When HgCd6Te7 (R3m) is calculated with DFT-r2SCAN, the average volume per atom is 35.4 A^3/atom.

When face-centered cubic Zr is calculated with DFT-HSE06, the polycrystalline transverse sound velocity is 2.535 km/s and the Debye temperature derived from elastic moduli is 294.8 K. Experimentally, Zr (P63/mmc) has a transverse speed of sound of 2.25 km/s (polycrystal, 293 K). Experimentally, Zr (hexagonal) has a Debye temperature of 290 K (approximate).

We ran DFT (LDA) on ZrSn2PtSe8 (P2/m) (at 4 GPa) and found that its calculated E_g is 0.00 eV.

We ran DFT-HSE06 on B4N3As (Amm2) (remark: doubtful) and found that its calculated minimum direct energy gap is 0.264 eV.

We ran DFT-HSE06 on BaRhSO6 (P312) (+2.25% shear strain between [0001] and [11-20]) and found that its maximum atom-resolved spin moment is 0.642 μB.

We ran DFT-PBEsol on SnAg2CaSe4 (I-42m) and found that its formation energy per atom is -0.59 eV/atom.

When TiCaF6 (Fm-3m) (ε_biax = +1% in the (001) plane) is calculated with PET-MAD-S 1.6 (machine-learned potential), the ΔE vs. the undeformed cell is 1.905 meV atom⁻¹ and the mean in-plane stress (negative in compression) is 1.704 GPa.

We ran DFT-r2SCAN on W4Ge3Si5 (Cm) (+1.2% biaxial strain in the (010) plane) and found that its near-Fermi-level density of states (DOS, window half-width ≈ 0.4 eV) is 0.146 states/eV per atom, its ΔE vs. the undeformed cell is 6.521 meV atom⁻¹ and its mean in-plane stress (negative in compression) is 6.176 GPa.

We ran DFT-PBEsol on MnCo3Fe4 (I4/mmm) and found that its near-Fermi-level density of states (DOS, window half-width ≈ 0.2 eV) is 0.941 states/eV per atom, its spin polarization P close to the Fermi level is 23.00 %, its maximum atom-resolved spin moment is 2.556 μB, its E_MAE (easy axis > 0) is -0.033 meV atom⁻¹, its MCA energy density (+ easy axis, − easy plane) is -0.475 MJ/m³ and its local orbital moment on the most magnetic species is 0.052 μB.

We ran DFT-HSE06 on Ca3Al3Ge2NbO14 (P321) (remark: doubtful) and found that its electron effective mass is 2.32 m_0.

When SnCoO3 (R-3) (-3% uniaxial strain parallel to [0001]) is calculated with DFT (LDA), the calculated E_g is 0.00 eV.

We ran DFT-PBEsol on In3PAsSb (Pm) and found that its average volume per atom is 29.2 A^3/atom.